Crystal	Space group	System	Theory	Remark	Result
Hf2ZrS4Te2	P3m1	neutral Hf-on-Zr antisite, 36-atom cell, from the pure elements	r²SCAN+D3(BJ)	-	formation energy 0.11 eV
wurtzite-stannite Cu2HgGeS4	#31	Ga substitutional on Ge, 1 out of 4	r2SCAN	-	lattice parameter a 7.680 angstrom; lattice constant b 6.555 angstrom; c-axis lattice parameter 6.326 angstrom; mean distance between the dopant and its 4 nearest neighbours 2.282 angstrom; volume change per atom 0.022 %
PtPd2Ag6 (100) surface	#12	d_slab = 12.7 Å	HSE06	-	density of states within about 0.2 eV of the Fermi energy 0.224 states/eV per atom
CdZn5S3Se3	#8	neutral S on the Se site (site 3 of 3), 36-atom simulation cell, with respect to the elemental phases	vdW-DF-cx	doubtful: it includes the strain energy of another functional's geometry	formation energy -0.43 eV
Bi2Al4O9	#55	Sb substitutional on Bi, 1 out of 4	HSE06	-	ΔE_sub -0.30 eV
TiSn3S8	#156	neutral missing S atom (site 1 of 8), 48-atom simulation cell, with respect to the elemental phases	rVV10	-	formation energy 2.07 eV
La3AgAl3Ge2	#189	-	HSE03	-	calculated band gap E_g 0.00 eV
TaRu	-	thin film exposing the (010) face, thickness ≈ 10 Å, Co substituted for the outermost Ru	HSE06	doubtful	work function 4.99 eV
ZrP2O6F2	-	neutral missing P atom in a sheet, 33 atoms per supercell	PBEsol	-	ionization potential 6.49 eV
Sc8GeAs5	#82	Sb substitutional on As (site 1 of 2), 1 out of 10	r²SCAN+rVV10	-	density of states within about 0.4 eV of the Fermi energy 0.839 states/eV per atom
ScInO (10-11) surface	#166	d_slab = 5.9 Å	r2SCAN	-	work function 3.57 eV
SrIr2Si2 (100) surface	#129	d_slab = 8.3 Å	PBEsol	-	surface formation energy 1.49 J/m²
Ag3Cu	#166	-	PBEsol	without LO-TO splitting	highest phonon wavenumber at q = 0 (without LO–TO splitting) 212 cm⁻¹
TaAu5	P-62m	(10-10) surface, 17.1 Å film	HSE12s	-	density of states within about 0.2 eV of the Fermi energy 0.388 states/eV per atom
TaSn2 (010) surface	#70	d_slab = 9.8 Å	r2SCAN	-	work function 4.02 eV
Ge5Si4C	R3m	(11-20) surface, 5.7 Å film	LDA	-	work function 4.65 eV
Ca3Au2Zn9	#12	neutral missing Zn atom (9-fold site), 28 atoms per supercell	r2SCAN	-	density of states within about 0.4 eV of the Fermi energy 0.395 states/eV per atom
Nb5V (010) surface	#12	d_slab = 6.8 Å	optB88-vdW	-	work function 4.90 eV
Rh2Ni3	Immm	(001) surface, 12.8 Å film	PBEsol	-	density of states within about 0.2 eV of the Fermi energy 1.920 states/eV per atom; spin polarization near the Fermi level -28.51 %; maximum local spin moment 0.713 μB
Rh4SiP	#166	Cl substitutional on P, 1 out of 4	r2SCAN	-	density of states within about 0.4 eV of the Fermi energy 0.471 states/eV per atom
CuCo2Te4	#141	neutral Te on the Cu site, 28 atoms per supercell	r²SCAN+rVV10	-	density of states within about 0.4 eV of the Fermi energy 0.391 states/eV per atom
ZrGeSSe3	#36	two-dimensional crystal, N = 2 layers	PET-OMat-S+D3(BJ) (machine-learned potential)	-	energy of cleavage 0.44 J/m²
Zr2WMoC4	P2/m	neutral Mo vacancy, 32-atom cell, from the pure elements	r2SCAN	-	formation energy 4.29 eV
MgV2Se4	C2/m	(010) surface, 6.8 Å film	PBEsol	-	E_vac − E_CBM 4.72 eV